Simulation summary

| compound | symmetry | method | remark | electronic density of states near the Fermi level (within about 0.2 eV) [states/eV per atom] |
|---|---|---|---|---|
| MoSe4Sn | P3m1, no. 156 | rev-vdW-DF2 | doubtful | 0.305 |